Computed values

Q: What does PBEsol+D3(BJ) give for a (110) slab of BC8 germanium (7.3 Å film, hydrogen-capped) (remark: doubtful: it includes the strain energy of another functional's geometry)?
A: The surface formation energy with respect to the bulk and H2 molecules is 0.657 J/m^2.

Q: What does AM05 give for a (001) slab of silicon-I (8.2 Å film, hydrogen-capped)?
A: The surface formation energy with respect to the bulk and H2 molecules is 0.460 J/m^2.

Task: estimate the GGA-PBE result for the (100) surface of SiGe [Pmna] (6.0 Å film, hydrogen-capped).
Answer: surface formation energy with respect to the bulk and H2 molecules 0.225 J/m^2

Q: What does rSCAN give for a (110) slab of β-silicon carbide (13.9 Å film, hydrogen-capped) (remark: doubtful: it includes the strain energy of another functional's geometry)?
A: The surface formation energy with respect to the bulk and H2 molecules is -0.111 J/m^2.